Calculated properties

the bands' velocities (r2SCAN, with PBEsol's spin-orbit correction) predicts that the hafnium beryllium boride Hf₂BeB₃ in Fmmm has a r²SCAN intraband plasma frequency with spin-orbit coupling correction, if any of 4.67 eV.
HSE06+D3 predicts that Al₂GeTe in I4̄2d has a formation energy per atom of -0.2 eV per atom.